First-principles data

TaPdAl (I4mm) by r²SCAN -> bulk resistivity times mean free path along the axis where the product is largest 25.1 ×10⁻¹⁶ Ω m²